Calculated properties

r2SCAN+rVV10 on rescaled rev-vdW-DF2 geometries run on one Ag atom filling a single Rh vacancy 0.2 Å beneath the Al/Rh-terminated (110) facet of RhAl (remark: the same calculation in rev-vdW-DF2 missed its lab check on pure metals) finished: substitutional energy of Ag at the Rh site (μ_Ag and μ_Rh from the pure solids) = 1.17 eV, E_seg (vs. equivalent site 4.3 Å deep, negative when this site is preferred) = -1.56 eV
BEEF-vdW on rescaled rev-vdW-DF2 geometries run on B in place of one Ru atom in the top plane of the Ru(10-10) surface (remark: the same calculation in rev-vdW-DF2 missed its lab check on pure metals) finished: E_subst for B replacing Ru, with μ(B) = E(BH3, gas) − (3/2)E(H2, gas) and μ(Ru) = E(solid Ru) per atom = -1.04 eV, E_seg (vs. equivalent site 4.6 Å deep, negative when this site is preferred) = -2.13 eV
BEEF-vdW on rescaled rev-vdW-DF2 geometries run on Si-terminated PtSi(011) surface with one Si atom at 1.9 Å depth replaced by Mg, axes b < a < c (remark: the same calculation in rev-vdW-DF2 missed its lab check on pure metals) finished: substitutional energy of Mg at the Si site (μ_Mg and μ_Si from the pure solids) = 0.02 eV, E_seg (vs. equivalent site 5.1 Å deep, negative when this site is preferred) = 0.50 eV
BEEF-vdW on rescaled rev-vdW-DF2 geometries run on Cl in place of one Mo atom 2.4 Å below the Si-terminated Mo3Si(110) surface (remark: the same calculation in rev-vdW-DF2 missed its lab check on pure metals; metastable, as a structure with a displaced host atom lies over 1 eV lower) finished: ΔE for host + HCl(g) → host with Cl replacing one Mo + ½ H2(g) + Mo(s) = 4.76 eV, E_seg (vs. equivalent site 4.1 Å deep, negative when this site is preferred) = 0.18 eV
RPBE on rescaled rev-vdW-DF2 geometries run on O in place of one Ru atom 2.1 Å below the Al/Ru-terminated RuAl(110) surface, O relaxes off the site (remark: the same calculation in rev-vdW-DF2 missed its lab check on pure metals) finished: substitution energy of O for Ru (O referenced to gas-phase H2O minus H2, Ru to solid Ru) = 2.06 eV, E_seg (vs. equivalent site 4.2 Å deep, negative when this site is preferred) = -0.79 eV
rev-vdW-DF2 run on C_Si in CoSi2(111) (Si-terminated, top-plane site) (remark: this method missed its lab check on pure metals; the thin clean slab is slightly more stable with its upper planes slid) finished: C-on-Si formation energy E_form (chemical potentials: gas-phase CH4 − 2 H2 for C, elemental solid for Si) = 3.66 eV
rev-vdW-DF2 run on F in place of one Ti atom in the top plane of the Si/Ti-terminated C54-TiSi2(131) surface, axes a < b < c, F relaxes off the site (remark: this method missed its lab check on pure metals; metastable, as the impurity lies lower away from the site) finished: ΔE for host + HF(g) → host with F replacing one Ti + ½ H2(g) + Ti(s) = 0.56 eV
BEEF-vdW on rescaled rev-vdW-DF2 geometries run on Zn in place of one Si atom 2.3 Å below the Mo/Si-terminated tetragonal MoSi2(110) surface (remark: the same calculation in rev-vdW-DF2 missed its lab check on pure metals) finished: substitutional energy of Zn at the Si site (μ_Zn and μ_Si from the pure solids) = 1.34 eV, E_seg (vs. equivalent site 4.5 Å deep, negative when this site is preferred) = 0.08 eV
rev-vdW-DF2 run on Ta_Al defect 2.4 Å below the Al(111) surface (remark: this method missed its lab check on pure metals) finished: substitutional energy of Ta at the Al site (μ_Ta and μ_Al from the pure solids) = -0.47 eV, E_seg (vs. equivalent site 4.7 Å deep, negative when this site is preferred) = 0.35 eV
r2SCAN+rVV10 on rescaled rev-vdW-DF2 geometries run on Ru substituting for one Mo atom 2.3 Å beneath the stepped Mo(321) surface (remark: the same calculation in rev-vdW-DF2 missed its lab check on pure metals) finished: substitutional energy of Ru at the Mo site (μ_Ru and μ_Mo from the pure solids) = 0.80 eV, E_seg (vs. equivalent site 4.0 Å deep, negative when this site is preferred) = 0.26 eV
RPBE on rescaled rev-vdW-DF2 geometries run on F substituting for one Rh atom 0.7 Å beneath the stepped Rh(211) surface, F relaxes off the site (remark: the same calculation in rev-vdW-DF2 missed its lab check on pure metals; metastable, as the impurity lies lower away from the site) finished: ΔE for host + HF(g) → host with F replacing one Rh + ½ H2(g) + Rh(s) = 1.45 eV, E_seg (vs. equivalent site 4.5 Å deep, negative when this site is preferred) = -2.42 eV
rev-vdW-DF2 run on C in place of one Ni atom 5.0 Å below the Ni/Si-terminated NiSi(010) surface, axes b < a < c, C relaxes off the site (remark: this method missed its lab check on pure metals) finished: substitution energy with C referenced to gas-phase CH4 minus 2 H2 and Ni to ferromagnetic bulk Ni = 4.41 eV
rev-vdW-DF2 run on Pt_W defect 1.5 Å below the W(100) surface (remark: this method missed its lab check on pure metals) finished: substitutional energy of Pt at the W site (μ_Pt and μ_W from the pure solids) = 0.40 eV, E_seg (vs. equivalent site 4.6 Å deep, negative when this site is preferred) = -0.34 eV
r2SCAN+rVV10 on rescaled rev-vdW-DF2 geometries run on Br in place of one Si atom 2.5 Å below the Si-terminated tetragonal WSi2(112) surface (remark: the same calculation in rev-vdW-DF2 missed its lab check on pure metals; metastable, as a structure with a displaced host atom lies lower) finished: ΔE for host + HBr(g) → host with Br replacing one Si + ½ H2(g) + Si(s) = 4.33 eV, E_seg (vs. equivalent site 4.4 Å deep, negative when this site is preferred) = -0.11 eV
r2SCAN+rVV10 on rescaled rev-vdW-DF2 geometries run on Si-terminated NbSi2(10-12) surface with one Si atom at 4.1 Å depth replaced by Ge (remark: the same calculation in rev-vdW-DF2 missed its lab check on pure metals) finished: substitutional energy of Ge at the Si site (μ_Ge and μ_Si from the pure solids) = 0.38 eV
r2SCAN+rVV10 on rescaled rev-vdW-DF2 geometries run on Zr in place of one Al atom 2.3 Å below the Al-terminated θ-CuAl2(001) surface (remark: the same calculation in rev-vdW-DF2 missed its lab check on pure metals) finished: substitutional energy of Zr at the Al site (μ_Zr and μ_Al from the pure solids) = -0.34 eV, E_seg (vs. equivalent site 4.7 Å deep, negative when this site is preferred) = 0.28 eV
RPBE on rescaled rev-vdW-DF2 geometries run on S in place of one Ti atom 1.3 Å below the Al-terminated γ-TiAl(110) surface, indices of the four-atom cell (remark: the same calculation in rev-vdW-DF2 missed its lab check on pure metals) finished: substitution energy of S for Ti (S referenced to gas-phase H2S minus H2, Ti to solid Ti) = 0.35 eV, E_seg (vs. equivalent site 4.2 Å deep, negative when this site is preferred) = -0.33 eV
RPBE on rescaled rev-vdW-DF2 geometries run on Si-terminated TaSi2(10-12) surface with one Si atom at 4.2 Å depth replaced by Zn (remark: the same calculation in rev-vdW-DF2 missed its lab check on pure metals) finished: substitutional energy of Zn at the Si site (μ_Zn and μ_Si from the pure solids) = 1.05 eV
RPBE on rescaled rev-vdW-DF2 geometries run on Si-terminated IrSi(011) with one Ir atom 0.6 Å below the surface replaced by Ni, axes b < a < c (remark: the same calculation in rev-vdW-DF2 missed its lab check on pure metals) finished: substitution energy relative to bulk Ir and ferromagnetic bulk Ni = 0.08 eV, E_seg (vs. equivalent site 3.5 Å deep, negative when this site is preferred) = 0.02 eV
rev-vdW-DF2 run on one Ta atom filling a single Sc vacancy 0.2 Å beneath the Al/Sc-terminated (111) facet of Al3Sc (remark: this method missed its lab check on pure metals) finished: substitutional energy of Ta at the Sc site (μ_Ta and μ_Sc from the pure solids) = 0.63 eV, E_seg (vs. equivalent site 4.9 Å deep, negative when this site is preferred) = -0.35 eV
r2SCAN+rVV10 on rescaled rev-vdW-DF2 geometries run on Mg_Ir defect 2.2 Å below the Ir(111) surface (remark: the same calculation in rev-vdW-DF2 missed its lab check on pure metals) finished: substitutional energy of Mg at the Ir site (μ_Mg and μ_Ir from the pure solids) = -1.21 eV, E_seg (vs. equivalent site 4.4 Å deep, negative when this site is preferred) = -0.63 eV
rev-vdW-DF2 run on In in place of one Pd atom 3.9 Å below the Pd(100) surface (remark: this method missed its lab check on pure metals) finished: E_subst for In replacing Pd, with μ(In) = E(InH3, gas) − (3/2)E(H2, gas) and μ(Pd) = E(solid Pd) per atom = -4.02 eV
BEEF-vdW on rescaled rev-vdW-DF2 geometries run on O_Si defect 0.6 Å beneath the Ni-terminated (100) surface of δ-Ni2Si, axes b < a < c (remark: the same calculation in rev-vdW-DF2 missed its lab check on pure metals; the clean slab may be magnetic) finished: substitution energy of O for Si (O referenced to gas-phase H2O minus H2, Si to solid Si) = 2.20 eV
rev-vdW-DF2 run on Sb_Cu defect 3.7 Å below the Cu(110) surface (remark: this method missed its lab check on pure metals) finished: E_subst for Sb replacing Cu, with μ(Sb) = E(SbH3, gas) − (3/2)E(H2, gas) and μ(Cu) = E(solid Cu) per atom = -0.75 eV
r2SCAN+rVV10 on rescaled rev-vdW-DF2 geometries run on Zn substituting for one Co atom at a depth of 0.1 Å in Co/Si-terminated CoSi(100) (remark: the same calculation in rev-vdW-DF2 missed its lab check on pure metals; the slab may have a lower magnetic state; the clean slab may be magnetic) finished: formation energy of substitutional Zn on the Co site, referenced to solid Zn and ferromagnetic solid Co = 0.32 eV
RPBE on r2SCAN geometries run on Ge on W's site in amorphous WN, mean over sites (remark: not checked against measurements; a learned potential made the glass) finished: substitutional energy with respect to bulk germanium and bulk tungsten = 1.59 eV
r2SCAN+rVV10 on rescaled rev-vdW-DF2 geometries run on Ag_Pt defect 2.3 Å below the Pt(111) surface (remark: the same calculation in rev-vdW-DF2 missed its lab check on pure metals) finished: substitutional energy of Ag at the Pt site (μ_Ag and μ_Pt from the pure solids) = -0.12 eV, E_seg (vs. equivalent site 4.6 Å deep, negative when this site is preferred) = -0.16 eV
BEEF-vdW on rescaled rev-vdW-DF2 geometries run on one Ag atom filling a single Ni vacancy 2.1 Å beneath the Al/Ni-terminated (110) facet of NiAl (remark: the same calculation in rev-vdW-DF2 missed its lab check on pure metals) finished: formation energy of substitutional Ag on the Ni site, referenced to solid Ag and ferromagnetic solid Ni = 1.71 eV, E_seg (vs. equivalent site 4.2 Å deep, negative when this site is preferred) = -0.18 eV
rev-vdW-DF2 run on one N atom filling a single Ti vacancy 5.1 Å beneath the Si/Ti-terminated (0001) facet of Ti5Si3, N relaxes off the site (remark: this method missed its lab check on pure metals) finished: E_subst for N replacing Ti, with μ(N) = E(NH3, gas) − (3/2)E(H2, gas) and μ(Ti) = E(solid Ti) per atom = 0.66 eV
r2SCAN meta-GGA run on Ru atom occupying an Ta site in amorphous Ru50Ta50, mean over sites (remark: not checked against measurements; a learned potential made the glass; only 2 sites gave a value) finished: substitutional energy with respect to bulk ruthenium and bulk tantalum = 0.26 eV